Crystal & Symmetry & Case & Theory & Computed minimum direct band gap [eV] \\
\hline
K2HOCl & P21/m & under uniaxial strain of +2% in the [001] direction & HSE06 & 5.465 \\